Computed values

At the PET-OMat-S (machine-learned potential) level, Pd3RhNi4As2P2 (space group I4mm) shows a formation energy of -0.43 eV per atom.
According to optB88-vdW, Li2CaZrAs4 (space group P4mm) (remark: doubtful: it includes the strain energy of another functional's geometry) has a formation energy of -0.84 eV per atom.
According to DFT (LDA), Ca3ZnN (space group Pm-3m, #221) has a formation energy of -0.63 eV per atom.
According to PET-OMat-S (machine-learned potential), Hg3Zn3Se3STe2 (space group Cm) has a formation energy of -0.37 eV per atom.
According to DFT (LDA), ordered MgZr0.25Ti0.75O3 (space group P-1, #2) (remark: doubtful: it includes the strain energy of another functional's geometry) has a formation energy of -3.33 eV per atom.
According to PET-OMAD-S+D3(BJ) (machine-learned potential), InAl5Se5S (space group Cm, #8) has a formation energy of -0.61 eV per atom.
According to DFT-PBEsol, Li3PSe4 (space group I-42m, #121) has a formation energy of -0.74 eV per atom.
At the OFR2 level, Al2B2N3As (space group Cm) (remark: doubtful: it includes the strain energy of another functional's geometry) shows a formation energy of -0.64 eV per atom.